[PBEsol] Mn2CoSi3 (Cmmm), +3% uniaxial strain along [100]: volume = 13.2 A^3/atom